optB88-vdW predicts that Hf₃Te₂ (I4/mmm) (-0.75% (001) biaxial strain) has a mean atomic volume of 25.0 Å³ per atom.
PBEsol+D3 gives Li2InAlSe4 (I-4) a mean atomic volume of 23.5 Å³ per atom.
DFT (PBEsol) gives Pb₇Sn₃ (C2/m) (+1% (001) biaxial strain) a mean atomic volume of 29.3 Å³ per atom.
PET-OMAD-S (machine-learned potential) gives Zr3Pd4P4 (I-42m) a mean atomic volume of 16.9 Å³ per atom.
MS1 predicts that B₆P₂AsSb₃ (P3m1) has a mean atomic volume of 15.2 Å³ per atom.
vdW-DF-cx gives InMgF₃ (Pm3̄m) a mean atomic volume of 13.8 Å³ per atom.
LAK predicts that ScAgGaSn (Pmmm) has a mean atomic volume of 20.6 Å³ per atom.
r²SCAN+SOC predicts that La2AgIn3 (P3m1) (at 3 GPa) has a mean atomic volume of 26.5 Å³ per atom.